Calculated properties

Task: estimate the r²SCAN+rVV10 with HSE06 band edges result for Fm-3m Rh2P(111) on F-43m BAs(111)B (remark: this method failed a lab check: a barrier's change between two metals on one substrate).
Answer: E$_c$ − E$_F$ at the interface 1.56 eV and E$_F$ − E$_v$ at the interface 0.20 eV